Calculated properties

transition state for gas-phase ligand exchange between WOCl<sub>4</sub> and In(CH<sub>3</sub>)<sub>3</sub> to give WO(CH<sub>3</sub>)Cl<sub>3</sub> and In(CH<sub>3</sub>)<sub>2</sub>Cl, spin multiplicity 1, reaction step 2/2 | ωB97X-D3(BJ) | W–Cl distance (bond broken in the reaction): 2.91 Å | MBO of the W–Cl bond that breaks in the reaction: 0.31 | In–C distance (bond broken in the reaction): 2.83 Å | MBO of the In–C bond that breaks in the reaction: 0.15 | d(W–C) for the bond formed by the reaction: 2.22 Å | Mayer bond order of the new W–C bond made by the reaction: 0.91